Task: estimate the DFT (r2SCAN) result for Mg6AgSn (P-6m2).
Answer: ε1 at 633 nm -27 and imaginary dielectric function ε2(633 nm) 28

Q: What does DFT (r2SCAN) give for Ca4Pd3Ag2 (C2/m)?
A: The ε1 at 633 nm is -7.0 and the imaginary dielectric function ε2(633 nm) is 11.

Q: What does DFT (r2SCAN) give for Pt5CdSb (P4/mmm)?
A: The ε1 at 633 nm is -12 and the imaginary dielectric function ε2(633 nm) is 31.

Task: estimate the DFT (r2SCAN) result for Sc4Rh5Zn (P4/mmm).
Answer: ε1 at 633 nm -4.9 and imaginary dielectric function ε2(633 nm) 12

Q: What does DFT (r2SCAN) give for Mg3Pd12Zn (P4/mmm)?
A: The ε1 at 633 nm is -5.5 and the imaginary dielectric function ε2(633 nm) is 17.

Task: estimate the r2SCAN+rVV10 result for BaMgRuP (P4/nmm).
Answer: ε1 at 633 nm -2.4 and imaginary dielectric function ε2(633 nm) 11

Q: What does r2SCAN+rVV10 give for La4GePS2 (P2/m)?
A: The ε1 at 633 nm is 4.7 and the imaginary dielectric function ε2(633 nm) is 5.9.

Q: What does DFT (r2SCAN) give for La3YIn12 (P4/mmm)?
A: The ε1 at 633 nm is -19 and the imaginary dielectric function ε2(633 nm) is 24.